DFT results

orthorhombic MoNi2 (Cmcm) by PBEsol+DMFT => highest long-lived on-site d-electron moment in the paramagnetic (PM) phase 0.103 Bohr magnetons, maximum equal-time d-shell moment 1.782 Bohr magnetons, effective mass enhancement 1.304
tetragonal B2Hf2Mn (P4/mbm), (101) surface, 5.8 Å film by HSE06 hybrid DFT (remark: doubtful) => work function Φ 3.57 eV
Au2Ni4Sn7, (001) thin film, about 8 Å thick (on the ordered crystal's own axes), with Si for the outermost Sn by r2SCAN meta-GGA => work function Φ 4.81 eV
tetragonal Co3IrMg4Sn4 (I-42m) by DFT-LDA => DOS within ~0.4 eV of E_F 0.611 states/eV per atom, spin polarization near E_F 1.71 %, largest on-site spin moment 0.214 Bohr magnetons